Computed values

Formula, Space group, System, Method, Remark, Result
zinc-blende gallium monoarsenide, F-43m, "Va_As-Si_As complex, charge -1, spin 1/2, about C1 symmetry, nucleus: Ga with 4 As at 2.44 to 2.46 Å, 4.12 Å from the atom with the most spin", PBEsol on HSE06 geometries, this charge is never the stable one, net spin on the atom (in its Voronoi cell) 0.027 electrons
wurtzite aluminium nitride, -, "Ca_Al-Ca_Al complex, charge +1, spin 3/2, about C1 symmetry, nucleus: Al with 4 N at 1.85 to 1.90 Å, 3.54 Å from the atom with the most spin", r2SCAN on HSE06 geometries, the ground state is unsure, net spin on the atom (in its Voronoi cell) -0.007 electrons
corundum (Al2O3), -, "Bi at the Al position, charge +1, spin 1/2, about C3 symmetry, nucleus: Bi with 6 O at 2.08 to 2.22 Å, part of the defect and with the most spin", DD-PBE0 on HSE06 geometries, -, net spin on the atom (in its Voronoi cell) 0.252 electrons
4H-carborundum, P63mc, "substitutional vanadium on the silicon site adjacent to substitutional magnesium on the silicon site, 4H polytype, charge 0, spin 1/2, on the hexagonal site of Si and the quasi-cubic site of Si, about C1 symmetry, nucleus: Si with 4 C at 1.86 to 1.89 Å, 1.86 Å from the atom with the most spin", PBEsol on HSE06 geometries, -, net spin on the atom (in its Voronoi cell) 0.007 electrons
monoclinic zirconium(IV) oxide, P21/c, "H_i-Y_Zr complex, charge -1, spin 1/2, about C1 symmetry, nucleus: Zr with 7 O at 2.05 to 2.29 Å, 5.7 Å from the atom with the most spin", DD-PBE0 on HSE06 geometries, this charge is never the stable one, net spin on the atom (in its Voronoi cell) 0.007 electrons
polar orthorhombic hafnium(IV) oxide, Pca21, "Si_Hf-Mg_Hf complex, charge -1, spin 1/2, about C1 symmetry, nucleus: Hf with 7 O at 2.05 to 2.32 Å, 3.45 Å from the atom with the most spin", DD-PBE0 on HSE06 geometries, this charge is never the stable one; the electron may be partly the host's own, net spin on the atom (in its Voronoi cell) -0.001 electrons
diamond-cubic germanium, Fd-3m, "Au_Ge defect, at the measured lattice, charge -2, spin 1/2, about Cs symmetry, nucleus: Ge with 4 Ge at 2.45 to 2.46 Å, 6.03 Å from the atom with the most spin, mean of 2 alike", r2SCAN on HSE06 geometries, sensitive to the k-mesh, net spin on the atom (in its Voronoi cell) 0.036 electrons
diamond cubic elemental silicon, Fd-3m, "S_Si-In_Si complex, charge 0, spin 1/2, about C3v symmetry, nucleus: Si with 4 Si at 2.36 to 2.37 Å, 5.87 Å from the atom with the most spin, mean of 6 alike", DD-PBE0 on HSE06 geometries, probably depends on the cell's size, net spin on the atom (in its Voronoi cell) 0.009 electrons
hafnon (hafnium(IV) silicate), -, "Va_Si-Ti_Hf complex, charge -1, spin 1/2, about C2v symmetry, nucleus: Hf with 8 O at 2.10 to 2.26 Å, 4.78 Å from the atom with the most spin, mean of 2 alike", HSE06 hybrid DFT, -, net spin on the atom (in its Voronoi cell) -0.001 electrons; net d spin on the atom (in its PAW sphere) -0.001 electrons
bixbyite yttrium sesquioxide, -, "Zn_Y defect, charge -2, spin 1/2, on the Y site with 6 O at a mean 2.28 Å, about C1 symmetry, nucleus: Y with 6 O at 2.25 to 2.36 Å, 3.15 Å from the atom with the most spin", HSE06 hybrid DFT, this charge is never the stable one, net spin on the atom (in its Voronoi cell) 0.075 electrons; net s spin on the atom (in its PAW sphere) 0.004 electrons; net p spin on the atom (in its PAW sphere) 0.015 electrons; net d spin on the atom (in its PAW sphere) 0.039 electrons; net f spin on the atom (in its PAW sphere) 0.004 electrons
zinc-blende gallium monophosphide, -, "S_P-S_P complex, charge +1, spin 1/2, about C2v symmetry, nucleus: P with 4 Ga at 2.35 to 2.39 Å, 2.39 Å from the atom with the most spin, mean of 2 alike", DD-PBE0 on HSE06 geometries, this charge is never the stable one, net spin on the atom (in its Voronoi cell) 0.065 electrons
cubic diindium trioxide, -, "F_i-Mo_In complex, charge 0, spin 1, on the In site with 6 O at a mean 2.19 Å, about C1 symmetry, nucleus: In with 6 O at 2.13 to 2.22 Å, 3.35 Å from the atom with the most spin", PBEsol on HSE06 geometries, -, net spin on the atom (in its Voronoi cell) 0.012 electrons
ordered Hf0.5Zr0.5O2, Pc, "Sr_Hf-Sc_Hf complex, polar orthorhombic phase, Hf and Zr in alternate (001) planes, charge 0, spin 1/2, about C1 symmetry, nucleus: Hf with 7 O at 2.02 to 2.24 Å, 2.1 Å from the atom with the most spin", HSE06 hybrid DFT, "a lower, rearranged state exists", net spin on the atom (in its Voronoi cell) -0.013 electrons; net s spin on the atom (in its PAW sphere) -0.001 electrons; net p spin on the atom (in its PAW sphere) -0.001 electrons; net d spin on the atom (in its PAW sphere) -0.013 electrons
tetragonal rutile tin(IV) oxide, -, "Ga_Sn-Ga_Sn complex, charge -1, spin 1/2, about Cs symmetry, nucleus: Sn with 6 O at 2.06 to 2.08 Å, 4.68 Å from the atom with the most spin", PBEsol on HSE06 geometries, -, net spin on the atom (in its Voronoi cell) -0.001 electrons
hexagonal La2O3, P-3m1, "Hf on La's site next to interstitial H, charge -1, spin 1/2, about Cs symmetry, nucleus: Hf with 5 O at 2.05 to 2.12 Å and 1 H at 2.10 Å, part of the defect, 4.13 Å from the atom with the most spin", HSE06 hybrid DFT, "a lower, rearranged state exists; the cell is far too small for this state", net spin on the atom (in its Voronoi cell) 0.003 electrons; net d spin on the atom (in its PAW sphere) 0.002 electrons
beta-trisilicon tetranitride, -, "Hg_Si defect, charge -1, spin 1/2, about Cs symmetry, nucleus: Si with 4 N at 1.68 to 1.74 Å, 1.68 Å from the atom with the most spin", PBEsol on HSE06 geometries, -, net spin on the atom (in its Voronoi cell) 0.001 electrons
wurtzite gallium mononitride, P63mc, "Pt_i defect, charge +1, spin 1/2, about C1 symmetry, nucleus: Ga with 4 N at 1.89 to 2.10 Å and 1 Pt at 2.45 Å, 2.45 Å from the atom with the most spin", r2SCAN on HSE06 geometries, -, net spin on the atom (in its Voronoi cell) 0.001 electrons
C, Fd-3m, "Fe on C's site, charge -1, spin 1/2, about C3v symmetry, nucleus: C with 3 C at 1.49 to 1.52 Å and 1 Fe at 1.75 Å, 1.75 Å from the atom with the most spin, mean of 3 alike", r2SCAN on HSE06 geometries, -, net spin on the atom (in its Voronoi cell) 0.009 electrons
zircon (ZrSiO4), -, "Va_O-F_O complex, charge -2, spin 1/2, about Cs symmetry, nucleus: Si with 4 O at 1.63 to 1.67 Å, 2.8 Å from the atom with the most spin", DD-PBE0 on HSE06 geometries, -, net spin on the atom (in its Voronoi cell) -0.009 electrons
antiferrodistortive strontium titanium trioxide, -, "Cr_Ti defect, charge 0, spin 1, about C1 symmetry, nucleus: Cr with 6 O at 1.80 to 2.01 Å, part of the defect and with the most spin", DD-PBE0 on HSE06 geometries, some of the distortion may be the host's own, net spin on the atom (in its Voronoi cell) 1.895 electrons
wurtzite zinc monoxide, P63mc, "Sn_Zn-Cu_Zn complex, charge +2, spin 1/2, about C1 symmetry, nucleus: Cu with 4 O at 1.89 to 2.30 Å, part of the defect and with the most spin", PBEsol on HSE06 geometries, -, net spin on the atom (in its Voronoi cell) 0.554 electrons
alpha-quartz SiO2, P3221, "S on O's site next to a vacancy of O, charge +1, spin 1/2, about C1 symmetry, nucleus: Si with 3 O at 1.61 to 1.62 Å and 1 S at 2.10 Å, 3.45 Å from the atom with the most spin", PBEsol on HSE06 geometries, this charge is never the stable one, net spin on the atom (in its Voronoi cell) 0.019 electrons
zinc-blende Si0.5Ge0.5, -, "Ag_Si defect, an ordered alloy, charge -2, spin 1/2, about C1 symmetry, nucleus: Si with 4 Ge at 2.39 to 2.41 Å, 6.06 Å from the atom with the most spin", r2SCAN on HSE06 geometries, -, net spin on the atom (in its Voronoi cell) 0.028 electrons
MgO (magnesium monoxide), Fm-3m, "Ti_Mg-Ga_Mg complex, charge -1, spin 1, about C2v symmetry, nucleus: Ti with 6 O at 2.16 to 2.28 Å, part of the defect and with the most spin", DD-PBE0 on HSE06 geometries, -, net spin on the atom (in its Voronoi cell) 1.701 electrons